According to transition-state theory on RPBE//r²SCAN+rVV10, the reaction Si-H* + AlCl3 → Si-AlCl2* + HCl (ligand exchange on a hydrogen-ended surface) on H-terminated Si(111) (one H per surface Si atom) (1.15 nm² cell) (remark: not checked against measurements) has a log_10 r for barrier crossing from the gas phase (r in s⁻¹ per unoccupied site, p = 1 Torr, T = 100 °C) of -20.2, a log_10 r for barrier crossing from the gas phase (r in s⁻¹ per unoccupied site, p = 1 Torr, T = 200 °C) of -15.5, a log_10 r for barrier crossing from the gas phase (r in s⁻¹ per unoccupied site, p = 1 Torr, T = 300 °C) of -12.5 and a log_10 r for barrier crossing from the gas phase (r in s⁻¹ per unoccupied site, p = 1 Torr, T = 400 °C) of -10.3.